DFT results

With HSE06 hybrid DFT, we obtain for tetragonal Ag₂Br₆CsRb (space group No. 123) (P4/mmm configuration, 67% heteroatomic pairs) a near-Fermi-level density of states (DOS, window half-width ≈ 0.4 eV) of 0.190 states/eV per atom.
With HSE06 hybrid DFT, we obtain for orthorhombic Ca₃OSi (space group No. 74) (uniaxially strained by +2% along [100], zero transverse strain) a mean NN distance of 2.522 Å, a minimum first-shell coordination distance d_min of Si of 3.102 Å and a largest Si–ligand distance in the first coordination shell of 3.575 Å.